Computed values

HSE06 run on Ta3Nb3CN2 (P3m1, No. 156) finished: E_form = -0.9 eV atom⁻¹